1. 4H-SiC, pair made of fluorine incorporated on the carbon sublattice and phosphorus incorporated on the silicon sublattice, 4H polytype, charge +1, spin 1/2, on the hexagonal site of Si and the quasi-cubic site of C, about C1 symmetry, nucleus: C with 4 Si at 1.88 to 1.89 Å, 1.88 Å from the atom with the most spin: DD-PBE0 on HSE06 geometries A<sub>iso</sub>(¹³C) 7.41 MHz, b(¹³C) (where A∥ = a + 2b) 3.28 MHz, integrated spin magnetization in the atom's Voronoi volume 0.036 electrons